First-principles data

We ran DFT (PBE) on Si$_2$GeSn (Pmm2, orthorhombic) (+1% isotropic strain within the (001) plane) and found that its E(ε) − E(0) is 1.779 meV per atom and its average in-plane normal stress (+ tensile, − compressive) is 1.130 GPa.
We ran PET-MAD-S 1.6 (machine-learned potential) on 2H delafossite CuGaO$_2$ (+3% isotropic strain within the (0001) plane) and found that its E(ε) − E(0) is 17.11 meV per atom and its average in-plane normal stress (+ tensile, − compressive) is 7.919 GPa.
When CoFe2O4 (Fd-3m) (-3% biaxial strain in the (001) plane, other dimensions held) is calculated with rigid-ion Morse (force field), the E(ε) − E(0) is 24.12 meV per atom and the average in-plane normal stress (+ tensile, − compressive) is -13.34 GPa.
When the calcium boride CaB$_6$ (Pm$\bar{3}$m, cubic) (-2.25% uniaxial deformation along [001]) is calculated with r²SCAN+D3(BJ), the E(ε) − E(0) is 7.514 meV per atom and the σ (uniaxial, tension positive) is -10.80 GPa.
We ran rigid-ion Morse (force field) on ScAlO3 (R3) (-1.5% biaxial strain in the (0001) plane, other dimensions held) and found that its E(ε) − E(0) is 8.425 meV per atom and its average in-plane normal stress (+ tensile, − compressive) is -9.225 GPa.
We ran PET-OMAD-S (machine-learned potential) on the hafnium zirconium oxide Hf$_3$ZrO$_8$ (Amm2, orthorhombic) (-1.5% isotropic strain within the (010) plane) and found that its E(ε) − E(0) is 4.636 meV per atom and its average in-plane normal stress (+ tensile, − compressive) is -4.722 GPa.
We ran Stillinger-Weber (force field) on Cd$_2$Hg$_3$Se$_2$Te$_3$ (Imm2, orthorhombic) (under biaxial strain of +3% in the (001) plane, other dimensions fixed) and found that its E(ε) − E(0) is 17.03 meV per atom and its average in-plane normal stress (+ tensile, − compressive) is 2.751 GPa.
We ran DFT (PBEsol) on CsRbBi2F8 (P2/m) (-0.5% biaxial strain in the (010) plane) and found that its E(ε) − E(0) is 0.229 meV per atom and its average in-plane normal stress (+ tensile, − compressive) is -0.361 GPa.
When antiperovskite Fe$_3$PdN (-1.2% isotropic strain within the (001) plane) is calculated with DFT (PBE) (remark: doubtful), the E(ε) − E(0) is 3.807 meV per atom.
When SnGe7 (Amm2) (+2% uniaxial strain along [100], other dimensions held) is calculated with PET-OMAD-S (machine-learned potential), the E(ε) − E(0) is 3.223 meV per atom and the σ (uniaxial, tension positive) is 2.059 GPa.
We ran DFT-LDA on Ca2NBr (R-3m) (+2.25% biaxial strain in the (0001) plane) and found that its E(ε) − E(0) is 9.286 meV per atom and its average in-plane normal stress (+ tensile, − compressive) is 3.319 GPa.
We ran PET-OMat-S (machine-learned potential) on Zr3Si3N8 (R3) (-2.4% biaxial strain in the (0001) plane) and found that its E(ε) − E(0) is 11.99 meV per atom and its average in-plane normal stress (+ tensile, − compressive) is -7.034 GPa.
We ran PBE+D2 on α-MgCl$_2$ (+1.2% isotropic strain within the (0001) plane) and found that its E(ε) − E(0) is 1.650 meV per atom and its average in-plane normal stress (+ tensile, − compressive) is 0.944 GPa.
We ran SevenNet-0 (machine-learned potential) on the yttrium manganese oxide Y$_2$Mn$_2$O$_7$ (Fd$\bar{3}$m, cubic) (+2% isotropic strain within the (110) plane) and found that its E(ε) − E(0) is 9.105 meV per atom and its average in-plane normal stress (+ tensile, − compressive) is 6.146 GPa.
We ran CHGNet 0.3.0 (machine-learned potential) on the strontium zirconium niobium oxide Sr$_2$ZrNbO$_6$ (I4/m, tetragonal) (-1.2% isotropic strain within the (100) plane) and found that its E(ε) − E(0) is 2.241 meV per atom and its average in-plane normal stress (+ tensile, − compressive) is -2.206 GPa.
When the tin molybdenum sulfide SnMoS$_4$ (P$\bar{6}$m2, hexagonal) (+1.5% isotropic strain within the (0001) plane) is calculated with PET-MAD-S 1.6+D3(BJ) (machine-learned potential), the E(ε) − E(0) is 6.957 meV per atom and the average in-plane normal stress (+ tensile, − compressive) is 3.618 GPa.
When a freestanding sheet of zirconium tin sulfide ZrSnS$_4$ (+2% in-plane uniaxial strain perpendicular to the shortest lattice vector, other dimensions fixed) is calculated with MACE-MPA-0 (machine-learned potential), the E(ε) − E(0) is 3.105 meV per atom and the uniaxial membrane stress (negative in compression) is 1.197 N/m.
When cubic Li$_3$Bi (+2.4% isotropic strain within the (001) plane) is calculated with DFT (PBE), the E(ε) − E(0) is 2.325 meV per atom and the average in-plane normal stress (+ tensile, − compressive) is 0.782 GPa.
We ran revPBE on the tin silicide SnSi$_3$ (P3m1, trigonal) (under biaxial strain of +1.6% in the (0001) plane, other dimensions fixed) and found that its E(ε) − E(0) is 6.039 meV per atom and its average in-plane normal stress (+ tensile, − compressive) is 2.413 GPa.
We ran DFT (PBE) on SiGe (Pmma, orthorhombic) (under biaxial strain of -3% in the (100) plane, other dimensions fixed) and found that its E(ε) − E(0) is 25.30 meV per atom and its average in-plane normal stress (+ tensile, − compressive) is -6.476 GPa.
When lanarkite (Pb$_2$SO$_5$) (+2% isotropic strain within the (001) plane) is calculated with PET-OMAD-S (machine-learned potential), the E(ε) − E(0) is 3.331 meV per atom and the average in-plane normal stress (+ tensile, − compressive) is 1.623 GPa.
When the sodium silver fluoride Na$_5$AgF$_6$ (P2/m, monoclinic) (+2.4% uniaxial deformation along [100]) is calculated with PET-MAD-S 1.6 (machine-learned potential), the E(ε) − E(0) is 1.456 meV per atom and the σ (uniaxial, tension positive) is 1.557 GPa.
When Al$_2$NP (R3m, rhombohedral) (-2.4% isotropic strain within the (0001) plane) is calculated with DFT-LDA, the E(ε) − E(0) is 12.90 meV per atom and the average in-plane normal stress (+ tensile, − compressive) is -5.136 GPa.
We ran Tersoff (force field) on 8H-SiC (+0.8% isotropic strain within the (0001) plane) and found that its E(ε) − E(0) is 2.290 meV per atom and its average in-plane normal stress (+ tensile, − compressive) is 4.629 GPa.